[rev-vdW-DF2//r2SCAN+rVV10] amorphous TiO2 with 4.1 OH per nm², HfCl4 adsorbed on a full inhibitor layer of acetic acid (bound by AcOH + OH* → C2H3O2* + H2O; 4.1 per nm²), less one molecule per cell,, 1.46 nm² cell (remark: not checked against measurements; one patch of a glass that a learned potential made): molecular E_ads, negative for exothermic adsorption = -1.01 eV